Computed values

Q: What does HSE06 hybrid DFT give for NaSr2Y2Ge2O12As in I4_1/acd, no. 142?
A: The magnetic moment is 0.00 μB per atom.

Task: estimate the r2SCAN meta-GGA result for Nb18Li17CsO36 in P-3m1, no. 164.
Answer: magnetic moment 0.00 μB per atom

Q: What does rev-vdW-DF2 give for Ti5Hg3Br10 in Cm, no. 8?
A: The magnetic moment is 0.00 μB per atom.

Q: What does r2SCAN meta-GGA give for Zr6In3N4 in P6_3/mmc, no. 194?
A: The magnetic moment is 0.00 μB per atom.

Task: estimate the HSEsol result for Lu3Ba4NaH6O6 in P2_1/c, no. 14.
Answer: magnetic moment 0.00 μB per atom

Q: What does r2SCAN meta-GGA give for Co5Zr3Si in P-3m1, no. 164?
A: The magnetic moment is 0.00 μB per atom.

Task: estimate the r2SCAN meta-GGA result for Ir3Si2 in P-6m2.
Answer: magnetic moment 0.00 μB per atom

Q: What does r2SCAN meta-GGA give for Hg3CrO5 in P3?
A: The magnetic moment is 0.00 μB per atom.

Q: What does r2SCAN meta-GGA give for Sn2Zr7N6 in R-3m, no. 166?
A: The magnetic moment is 0.00 μB per atom.

Q: What does r2SCAN meta-GGA give for B2 HgMn?
A: The magnetic moment is 0.00 μB per atom.

Task: estimate the DFT-LDA result for Ni5GeBi in I4/mmm, no. 139.
Answer: magnetic moment 0.00 μB per atom

Q: What does r2SCAN meta-GGA give for Hf3Mg2Li2N6 in R-3m, no. 166?
A: The magnetic moment is 0.00 μB per atom.